Simulation summary

Compound; Space group; System; Method; Remark; Result
orthorhombic PbO2; #62; (100) slab, 12.2 Å thick film; MACE-MPA-0 (machine-learned potential); -; surface energy 0.5 J/m2
NaCl-type ScS; -; -; LDA; -; density of states within about 0.4 eV of the Fermi energy 0.494 states/eV per atom
orthorhombic perovskite ZnGeO3; -; tin substitutional on zinc, 1/8 substitution; PBEsol; -; energy of substitution 2.4 eV
CrIr; Cmmm; (100) surface, 5.7 Å film; SevenNet-l3i5 (machine-learned potential); -; surface energy 2.8 J/m2
monoclinic MgHgZn2S4; #8; -; PBEsol; -; volume 21 Å^3/atom
monoclinic LaMnF5; #15; chromium substitutional on manganese, 1/4 substitution; r2SCAN; not the ground state; "calculated max. energy gap near E_F 1.544 eV; calculated gap between the highest occupied and lowest unoccupied levels 1.544 eV"
tetragonal Zr4CoAg; #123; (110) slab, 6.8 Å thick film; PBEsol; -; magnetic moment per atom 0.1 Bohr magnetons per atom
Pd9Ni2Te; P4/mmm; neutral Te-on-Pd antisite (site 4 of 4), 24-atom cell, from the pure elements; PBEsol; -; defect formation enthalpy ΔH_f -0.6 eV
tetragonal Ti4IrRh; #123; -; LDA; -; density of states within about 0.2 eV of the Fermi energy 0.445 states/eV per atom
tetragonal BaAu2GaAl; #119; (100) slab, 4.5 Å thick film; r2SCAN; -; density of states within about 0.2 eV of the Fermi energy 0.929 states/eV per atom
hexagonal Hf4AuZnC2; #187; (11-20) slab, 4.9 Å thick film; r2SCAN; -; density of states within about 0.2 eV of the Fermi energy 0.752 states/eV per atom
HfFe6Zn6; C2/m; neutral Zn vacancy (site 3 of 3), 26-atom cell; HISS; -; "density of states within about 0.4 eV of the Fermi energy 0.319 states/eV per atom; electron spin polarization in an energy window around E_F -0.06 %; net magnetic moment of the simulation cell (spin only) 32.52 μB; maximum spin magnetic moment on a single atom 3.121 μB"
tetragonal V2Ir3Zn; #123; -; PET-OMat-S (machine-learned potential); without LO-TO splitting; highest-frequency Γ mode without LO–TO splitting 283 cm^-1
tetragonal MoPtNi2; #139; (100) slab, 7.5 Å thick film; HSE06; -; density of states within about 0.2 eV of the Fermi energy 0.535 states/eV per atom
Au5Ag4Ge; P4/mmm; -; MS-B86bl; -; density of states within about 0.2 eV of the Fermi energy 0.311 states/eV per atom
triclinic MgZn5Ge3O12; #1; -; r2SCAN; doubtful; direction-averaged hole mass m_h (harmonic mean) 4.099 m0
tetragonal Cu2ZnSnS4; #82; platinum substitutional on copper (site 2 of 2), 1/8 substitution; LDA; -; calculated gap between the highest occupied and lowest unoccupied levels 0.000 eV
Pt2Au; I4/mmm; (110) surface, 7.9 Å film; PBEsol; -; density of states within about 0.2 eV of the Fermi energy 1.295 states/eV per atom
MoSSe; -; antimony substitutional on selenium in a sheet, 1/12 substitution; r2SCAN+D3(BJ)-ATM; doubtful; electron affinity 5.4 eV
Mn5Fe2; C2/c; -; PBEsol; without LO-TO splitting; highest-frequency Γ mode without LO–TO splitting 331 cm^-1
rhombohedral ordered CdS0.75Te0.25; #160; (11-20) slab, 4.2 Å thick film; HSE06; -; electron affinity 3.4 eV
trigonal La3In2Ga; #164; (10-10) slab, 9.4 Å thick film; PBEsol; -; surface energy 1.0 J/m2
AlSiO3; P-31m; -; vdW-DF3-opt2; -; direction-averaged hole mass m_h (harmonic mean) 0.843 m0
monoclinic In3Al2Ga2P2As5; #8; -; N12; -; m_e* 0.06 m0
orthorhombic Pd5NiGeSi2; #38; -; r2SCAN+rVV10; -; density of states within about 0.2 eV of the Fermi energy 0.205 states/eV per atom
orthorhombic VNiGe; #62; (001) slab, 14.0 Å thick film; r2SCAN; -; surface energy 2.2 J/m2
cubic CrGa4; #229; neutral gallium vacancy defect, Ga-rich environment, 25 atoms per supercell; PBEsol; -; defect formation enthalpy ΔH_f 3.3 eV
triclinic Y3Au7Ga4; #2; aluminum substitutional on gallium (5-fold site), 1/8 substitution; PET-MAD-S 1.6 (machine-learned potential); -; energy of substitution -0.2 eV
SnS2; -; sheet; PBEsol; -; ionization potential (IP) 6.7 eV
τ-MnAl; -; niobium substitutional on aluminum, x_Nb = 6.25%; r2SCAN; -; "density of states within about 0.4 eV of the Fermi energy 0.528 states/eV per atom; electron spin polarization in an energy window around E_F -33.71 %; net magnetic moment of the simulation cell (spin only) 41.13 μB; maximum spin magnetic moment on a single atom 2.810 μB"
Ni3Ge; Pmmn; (100) surface, 8.1 Å film; TASK; -; calculated band gap 0.0 eV
orthorhombic BaAg2VS4; #23; neutral silver vacancy defect, 32-atom supercell; PBEsol; -; "density of states within about 0.4 eV of the Fermi energy 0.345 states/eV per atom; electron spin polarization in an energy window around E_F 75.38 %; net magnetic moment of the simulation cell (spin only) 3.005 μB; maximum spin magnetic moment on a single atom 0.795 μB"